Calculated properties

Formula & Symmetry & Case & expt. & Theory & v_t (polycrystal) [km/s] & Debye temperature (elastic) [K] \\
\hline
Ni & Fm-3m & started as Fmmm & transverse speed of sound = 2.96 km/s (293 K, isotropic solid), Debye temperature = 390 K (fcc) & DFT-LDA & 3.432 & 528.9 \\
Sc2YInN4 & No. 25 & - & - & GGA-PBEsol & 4.599 & 656.3 \\
CuAu-I ordered InGaAs2 & P-4m2 & - & - & PET-MAD-S 1.6+D3(BJ) (machine-learned potential) & 2.413 & 273.0 \\
TiMo & No. 65 & - & - & GGA-PBE & 2.387 & 319.0 \\